At the PBEsol level, randomly placed interstitial H atoms in Ru in P63/mmc (12.0 per 100 lattice sites) shows a typical H–H NN distance of 2.71 angstrom, a typical separation of H from its nearest Ru neighbour of 1.91 angstrom and a typical Ru–Ru NN distance of 2.61 angstrom.
At the ωB97M-V//PBE0-D3(BJ) level, gaseous MoHBr4 shows a ground-state spin multiplicity (2S+1) of 2.
At the r²SCAN+rVV10 level, (001)-oriented polar orthorhombic HfO2 (space group Pca2_1) between short-circuited titanium-terminated TiN(111) electrodes (thickness: 8 cation planes, electrodes: TiN (B1) strained to the film, model: abrupt single-domain, P reference: cubic fluorite) (remark: not checked against measurements) shows a lowest eigenvalue of the in-plane strain tensor of the electrode matched to the film (tension positive) of 0.7 % and an electrode ε1 (higher principal value, matched to film, tensile +) of 1.0 %.
At the HSE06 on r²SCAN geometries level, an O atom (bonded to 4 Zn; 2.98 Å from the defect) at an O vacancy (charge +2; the missing O was bonded to 4 Zn; nearest metals Zn at 2.1 Å, Zn at 2.3 Å, Zn at 2.3 Å, Zn at 2.4 Å and Zn at 2.9 Å) in amorphous gallium-zinc oxide (1:5 Ga:Zn) (remark: such values missed their lab check; a learned potential made the glass) shows a ¹⁷O quadrupolar coupling constant C_Q of -1.79 MHz.